DFT results

Calculations on an O atom (bonded to 3 Al at 1.80 to 1.86 Å; 4.1 Å from the defect's centre; 2.8 Å into the amorphous Al2O3 from the interface) at interstitial H (charge -1; 0.1 Å into the amorphous HfO2 from the interface) in a stack of amorphous HfO$_2$/amorphous Al$_2$O$_3$ heterostructure with HSE (remark: one small model of the interface; includes a wider rearrangement of the stack) yield an IAO atomic charge of oxygen in the electronic ground state of -0.89 e.
With r²SCAN, we obtain for an In atom (bonded to 6 O; 3.43 Å from the defect) at interstitial H (charge -1; as a hydroxyl; nearest metals Zn at 2.5 Å, Zn at 2.5 Å, Zn at 2.6 Å, In at 2.6 Å and In at 2.6 Å) in amorphous In-Zn mixed oxide with a molar In-to-Zn ratio of 1:1 (remark: not checked against measurements; a learned potential made the glass; metals trap two of the electrons, and in HSE06 such forms are almost never as stable as charge +1; without the cell's charged background, about 0.2 eV higher per unit of positive charge; with the core hole its sign may differ) a ΔE$_B$(In 1s, initial state) with respect to the pristine-film In average of -0.34 eV and an initial-state In 1s core-level shift (CLS) from the same atom's binding energy in the pristine structure of 0.07 eV.
With GGA-PBEsol, we obtain for the band of the antisymmetric Ge-H stretch of GeH3 bonded to Ge (2 modes per cell) at the reacting site after the step GeH4(g) + Cl* → GeH3* + HCl(g) (at a surface Ge atom next to Si) on Cl-capped (001) face of silicon with 2×1 periodicity (in-plane cell area of 2.4 nm²) (remark: the product may have lower forms) a harmonic vibrational frequency (intensity-weighted average) of 2126 1/cm.
With LAK on r²SCAN geometries, we obtain for an O atom (bonded to 3 In and 1 Zn at 1.96 to 2.27 Å) in non-crystalline In–Ga–Zn oxide with [In]:[Ga]:[Zn] = 1:1:2 (defect-free quenched configuration #3) (remark: such values missed their lab check; a learned potential made the glass; the sign means little, as η is near 1) a ¹⁷O NMR quadrupolar coupling parameter C_Q of -1.44 MHz.
Calculations on the gas-phase reaction ZrMe4 + HF → ZrMe3F + CH4 with r²SCAN-D4//PBE0-D3(BJ) (remark: not checked against measurements) yield an enthalpy of reaction at 298 K of -241.6 kJ/mol.
Calculations on missing O atom near the interface of amorphous Al$_2$O$_3$ with amorphous InGaZnO$_4$ (d = 5.1 Å from interface 1 into a-InGaZnO$_4$, first shell 2 Ga / 2 Zn) with HSE (remark: one site in one model) yield a total spin magnetization in charge state 0 of 0.00 μ_B and a d$_{min}$(Ga-Zn) across the vacancy, q = 0 of 2.40 angstrom.
With r²SCAN, we obtain for the (111) lamella of four hexagonal-stacked layers in Cu in Fm-3m (both interfaces combined) (remark: rough) a dilatation normal to the fault plane of 0.03 angstrom.
Calculations on an F atom (in F5W; bonded to W; accepting an H bond from O; one of 5 alike) of the adsorbed product of the step O-H* + WF6 → O-WF5* + HF on α-cristobalite SiO$_2$(101) surface with 4.9 single silanol groups per nm² (adsorbate coverage of 0.61 per nm²) with r²SCAN ΔSCF on r²SCAN+rVV10 geometries (remark: not checked against measurements; the product may have lower forms; less sure, as electrons probably drifted into a level that the hole pulls down) yield a F 1s binding energy shift relative to F bonded to W in gas-phase WF$_6$ of -1.25 eV and a final-state component ΔE$_{final}$ of the F 1s shift from F bonded to W in WF$_6$ gas of -0.80 eV.
With r²SCAN+rVV10, we obtain for a reorganized amorphous Ta$_2$O$_5$ surface with OH termination after HF adsorption to a coverage of 4.7 nm⁻² (surface area of 1.27 nm² per cell) (remark: a rebuilt layer, which a real surface needn't reach; one patch of a glass that a learned potential made) a number of broken back bonds per cell of 2.
Calculations on Au$_2$La in P6/mmm (cell and coordinates from the r²SCAN meta-GGA) with r²SCAN + spin-orbit coupling (remark: the lattice has imaginary phonons at 295 K in one or more functionals) yield a resistivity–mean free path product for transport along a, constant-λ approximation of 11.5 ×10⁻¹⁶ Ω m², a product of bulk resistivity and electron mean free path for current along c, with constant mean free path of 19.2 ×10⁻¹⁶ Ω m² and a ρ·λ (constant-MFP model, with ρ taken as 3/Tr σ) of 13.3 ×10⁻¹⁶ Ω m².
With PBE0-D3(BJ)//ωB97X-D3(BJ), we obtain for the gas-phase ion-pair formation e⁻ + GaH2(OtBu) → GaH(OtBu)⁺ + H⁻ + e⁻ (remark: not checked against measurements) a 0 K thermochemical threshold energy of 9.31 eV.
Calculations on the gas-phase dissociative electron attachment e⁻ + BBrI2 → BI2 + Br⁻ with r²SCAN-D4//ωB97X-D3(BJ) (remark: not checked against measurements) yield a 0 K thermochemical threshold energy of 0.72 eV.
With r²SCAN+rVV10, we obtain for Pca2₁ Hf$_{0.5}$Zr$_{0.5}$O$_2$ with 6.25% Al on cation sites, compensated by vacancies on 1.56% of O sites (coherent with the (111) plane of the polar phase at +1% biaxial strain, in its own most stable orientation, one SQS supercell (Hf$_{15}$Zr$_{15}$Al$_2$O$_{63}$)) an average volume per cation of 33.53 Å^3 and a half the trace of the in-plane stress tensor (tensile positive) of 2.7 GPa.
With r²SCAN+rVV10, we obtain for a (001)-oriented ferroelectric BaTiO$_3$ film (P4mm) sandwiched between short-circuited TiN(001) electrodes (16 cation planes thick, ending in TiO2 below and BaO above, rock-salt TiN strained to fit the film, abrupt single-domain model, polarized away from the top interface) (remark: the same calculation in HSE06 missed its lab check; the electrode is strained by up to 6.1%; carriers spilled into the film in r2SCAN+rVV10, so barriers and fields reflect a pinned band edge, not the interface; rough, as the potential in the film isn't linear) an electron Schottky barrier height with polarization pointing away from the interface of -0.49 eV, a conduction-band offset from the electrode Fermi level (P toward the interface) of -0.07 eV, a hole injection barrier at the electrode from which the polarization points away of 2.72 eV and a hole injection barrier at the electrode to which the polarization points of 2.30 eV.
Calculations on Ge substituting for W in free-standing monolayer 2H-WSe$_2$ with dielectric-dependent range-separated hybrid r²SCAN (remark: such values missed their lab check) yield a transition level ε(+1/0) measured from the VBM of 0.41 eV, a transition level ε(+1/0) measured down from the CBM of 2.16 eV, a vacuum-referenced (+1/0) charge transition level of -5.35 eV, a transition level ε(0/-1) measured from the VBM of 1.35 eV, a transition level ε(0/-1) measured down from the CBM of 1.22 eV and a vacuum-referenced (0/-1) charge transition level of -4.41 eV.
Calculations on Pca2₁ ZrO$_2$ with 6.25% Ge on the cation sites (stress-free, one Zr$_{30}$Ge$_2$O$_{64}$ SQS, monodomain, 1 = long axis, 3 = polarization direction with fluorite as the nonpolar reference) with GGA-PBEsol (remark: not checked against measurements) yield a piezoelectric modulus d$_{33}$ of -2.3 pm/V, a piezoelectric modulus d$_{31}$ of -5.2 pm/V, a piezoelectric modulus d$_{32}$ of -3.1 pm/V, a piezoelectric modulus d$_{15}$ of -6.1 pm/V, a piezoelectric modulus d$_{24}$ of 13.9 pm/V and a thin-film piezoelectric coefficient d33,f along c, substrate-clamped of -4.78 pm/V.
With ωB97M-V//ωB97X-D3(BJ), we obtain for the gas-phase dissociative ionization e⁻ + BCl2(SMe) → BCl2 + SMe⁺ + 2 e⁻ (remark: not checked against measurements) a 0 K thermochemical threshold energy of 13.69 eV.
Calculations on MoOBr$_4$* on Si-terminated t-MoSi$_2$(112) with detailed balance with unit sticking on optB88-vdW//rev-vdW-DF2 (remark: the same calculation in rev-vdW-DF2 missed its lab check on binding energies; the surface itself rearranges; some starts fell apart, so it may be short-lived) yield a common logarithm of the desorption rate coefficient k$_{des}$ in s⁻¹ at 200 °C of -19.5, a common logarithm of the desorption rate coefficient k$_{des}$ in s⁻¹ at 300 °C of -13.0 and a common logarithm of the desorption rate coefficient k$_{des}$ in s⁻¹ at 400 °C of -8.5.
With r²SCAN, we obtain for Ir-for-Ta substitution in amorphous Ta$_4$N$_5$ (mean across local environments, one per site) (remark: not checked against measurements; a learned potential made the glass) an energy of substitution with Ir and Ta chemical potentials taken from the bulk elements of 2.30 eV.
Calculations on an O atom (bonded to 4 In; 2.60 Å from the defect) at an O vacancy holding one H (charge -1; as H on metal; the missing O was bonded to 4 In; nearest metals In at 1.9 Å, In at 2.0 Å, In at 2.3 Å, In at 2.3 Å and Ga at 3.5 Å) in non-crystalline In–Ga–Zn oxide with [In]:[Ga]:[Zn] = 3:1:2 with LAK on r²SCAN geometries (remark: such values missed their lab check; a learned potential made the glass; metals trap two of the electrons, and in HSE06 such forms are almost never as stable as charge +1; the sign means little, as η is near 1) yield a ¹⁷O NMR quadrupolar coupling parameter C_Q of 1.73 MHz.
With PBEsol ΔSCF on HSE06 geometries, we obtain for a Si atom (bonded to 1 H at 1.48 Å and 3 N at 1.65 to 1.78 Å; bonded to the added H; 2.1 Å into the amorphous Si3N4 from the interface at the metal face (0001) of Al0.25Ga0.75N) at interstitial H (charge -1; 0.9 Å into the amorphous Si3N4 from the interface at the metal face (0001) of Al0.25Ga0.75N) in a stack of Si$_3$N$_4$/Al$_{0.25}$Ga$_{0.75}$N stack with interfaces on the polar Al$_{0.25}$Ga$_{0.75}$N faces (remark: atoms' shifts narrowly missed their lab check; one small model of the interface; a bond of the stack has broken; the frozen core made Si's shifts 12% too large in test molecules) a Si 2p core-level shift (CLS) referenced to the same atom in the defect-free cell of -0.42 eV, an initial-state term of ΔE$_B$(Si 2p) relative to the same atom in the defect-free model of -0.35 eV and a screening part of the defect-induced Si 2p core-level shift (same atom, with vs. without the defect) of -0.07 eV.
With HSE06 on r²SCAN geometries, we obtain for an In atom (with a share of the trapped electrons; neighbours O at 2.12, 2.25, 2.27 and 2.64 Å; nearest metal In at 3.19 Å; 2.48 Å from the defect) at interstitial H (charge -1; as a hydroxyl; nearest metals In at 2.5 Å, Zn at 2.6 Å, In at 2.7 Å, In at 2.7 Å and In at 3.0 Å) in amorphous In-Ga-Zn oxide (In:Ga:Zn = 4:1:1) (remark: such values missed their lab check, which had only other elements; a learned potential made the glass; it may ionize in a larger cell; metals trap two of the electrons, and in HSE06 such forms are almost never as stable as charge +1) an indium-115 quadrupolar coupling C_Q of -351 MHz and a quadrupolar asymmetry parameter η$_Q$ of 0.28.
Calculations on an O atom (bonded to 4 Zn; 2.88 Å from the defect) at interstitial H (charge +1; as a hydroxyl; nearest metals Zn at 2.3 Å, Zn at 2.4 Å, Zn at 2.5 Å, Zn at 2.7 Å and Zn at 2.7 Å) in amorphous Ga-Zn oxide (Ga:Zn = 1:5) with r²SCAN (remark: not checked against measurements; a learned potential made the glass; includes a lasting rearrangement of the glass; without the cell's charged background, about 0.2 eV higher per unit of positive charge; with the core hole its sign may differ) yield a ΔE$_B$(O 1s, initial state) with respect to the pristine-film O average of 0.34 eV and an initial-state O 1s core-level shift (CLS) from the same atom's binding energy in the pristine structure of -0.07 eV.
With r²SCAN-D4/SMD//B3LYP-D4, we obtain for the aqueous cleavage of the Si-O bond of SiF3-OGe(OH)3 (a cluster model of SiGe's oxide) by acid hydrolysis with H3O⁺ (3 further explicit waters, etchant at 1 mol/L, associative path) (remark: this method missed its lab check; probably too high, as the hydronium must stay beside the bond) a ΔG$_{TS4}$ relative to the sum of the isolated reactants (Si-O scission, T = 25 °C) of 54.4 kJ/mol and a Gibbs free energy of the product complex relative to the separated reactants at 25 °C of 42.4 kJ/mol.